According to rev-vdW-DF2//r2SCAN+rVV10, the etch step *MoCl + *Cl → MoCl2(g) (the Mo is an adatom, and takes Cl from the terrace) on Mo(110) with 0.9 Cl/nm² on the terrace (in-plane supercell area: 1.12 nm2) (remark: not checked against measurements; the initial surface has a lower form) has a reaction energy to the most stable adsorbed product state found of -0.19 eV.
At the PBEsol on r2SCAN+rVV10 geometries level, a slab model of the cubic HfO2 (110) surface (Fm-3m, free-standing, 8 cation layers) (H2O coverage of 3 per 36 Å² on each side) (remark: not checked against measurements; the film left that phase as it relaxed, and what it became depends on the search) shows a slab energy in excess of the bulk crystal and free H2O at 0 K, divided by the total area of both surfaces of -0.825 J m⁻² and a relative energy (references: bulk monoclinic P21/c and free H2O, 0 K) of -27.9 meV per cation.
According to scalar-relativistic Hartree-Fock, an isolated pair of neutral Ag and Te atoms (lowest electronic state found, head-on collision, by centre-of-mass energy) (remark: not checked against measurements) has a distance of closest approach at 1000 eV of 0.725 Å and a distance of closest approach at 3000 eV of 0.524 Å.
At the ωB97X-D3(BJ) level, the gas-phase reaction SiCl3(CH2CH2CH3) + Si(OH)(CH3)(OSiH3)2 → Si(CH3)(OSiH3)2(OSiCl2(CH2CH2CH3)) + HCl (second reactant: a molecular model of a silanol beside a methyl; surface modeled: a low-k organosilicate) shows a ΔS_r(T = 298 K, P = 1 bar) of -64.9 J/(mol K) and a ZPE correction to ΔH_rxn of -6.5 kJ/mol.
According to PBEsol on r2SCAN+rVV10 geometries, a parallel-plate capacitor of wurtzite-type Al0.67Sc0.33N(0001) with both Pt(111) plates grounded (8 cation planes thick, ordered alloy with zigzag chains of the rarer cation, fcc Pt strained to fit the film, abrupt single-domain model, with 1/3 N removed and 1/3 O added for each outermost cation at its top interface, polarized toward the top interface) (remark: not checked against measurements) has a Δ(E_CBM − E_F) at the top interface relative to the stoichiometric termination of -0.68 eV.
According to PBE0-D3(BJ)//ωB97X-D3(BJ), the gas-phase dissociation HiPr-fmd → CH3CHNHCHNCH(CH3)2 + CH3 (parent molecule: N,N'-diisopropylformamidine) (remark: not checked against measurements) has a bond dissociation energy at 0 K of 3.31 eV.
According to GGA-PBEsol, silver on the gallium site in Ga1 N1 (defect charge of -2) has a distance between Ag and its nearest N neighbour of 2.19 Å, a bond-stretching force constant k between Ag and its nearest N neighbor of 5.0 eV/Å², an Ag–N distance (2nd to 4th nearest N atoms) of 2.22 Å and a bond-stretching force constant between silver and each of its 2nd to 4th closest nitrogen atoms of 4.7 eV/Å².
According to HSE06-D3(BJ)//r2SCAN+rVV10, the reaction SiH2(g) → SiH2* (addition to dangling bonds; the Si atom bridges the two sites) at the two atoms of one dimer (bare Ge and bare Ge) on adsorbate-free Ge(001)-(2×1) (2.56 nm² simulation cell) (remark: not checked against measurements; a structure isn't fully relaxed) has an E(product) − E(separated reactants) of -3.10 eV.